Calculated properties

- BaCF(010) slab (space group C2/m, no. 12), film 8.7 angstroms in thickness: HISS calculated band-gap energy 4.6 eV
- ordered Hf0.75Ti0.25Te2, Bi(Te) defect (next to 3 Hf) in a sheet, 1 out of 24: DFT-HSE06 calculated ε(lowest unoccupied) − ε(highest occupied) 0.000 eV
- Ta2WC3 (space group I4/mmm), (001) surface, 19.8 Å film: TM (remark: doubtful: it includes the strain energy of another functional's geometry) surface energy per unit area 1.6 J m-2
- SrTeO4, (100) film, about 8 Å thick: HISS calculated band-gap energy 3.8 eV
- LiBaSb (space group P6_3/mmc, no. 194), Na(Li) defect, 1 out of 8: DFT (LDA) energy of substitution 0.5 eV
- Ti4MnRh3(110) slab (space group P4/mmm, no. 123), film 6.3 angstroms in thickness: PET-OMat-S (machine-learned potential) surface energy per unit area 2.0 J m-2
- Y2ZrSb3 (space group I4/mmm, no. 139), Pb(Sb) defect (next to 2 Y and 4 Zr), 1 out of 15: DFT (LDA) average DOS within approximately ±0.4 eV of the Fermi level 0.378 states/eV per atom
- In2Ti2O7 (space group C2/m), H substituting for O (2-fold site), 1 in 21: vdW-DF net μ_spin per cell 0.995 Bohr magnetons, largest single-site spin moment (m_max) 0.317 Bohr magnetons
- ordered CdSe0.125Te0.875 (space group Fmm2, no. 42): DFT-HSE06 calculated widest band gap in the vicinity of the Fermi level 1.458 eV, calculated ε(lowest unoccupied) − ε(highest occupied) 1.458 eV
- TlCl(001) slab (space group Fm-3m, no. 225), film 15.8 angstroms in thickness: DFT-PBEsol surface energy per unit area 0.1 J m-2
- Mg5Sc4 (space group I4/mmm, no. 139): MACE-MPA-0 (machine-learned potential) enthalpy of formation 0.0 eV/atom
- Sr2Cu (space group C2/m): DFT-r2SCAN shortest interatomic distance d_min 2.465 Å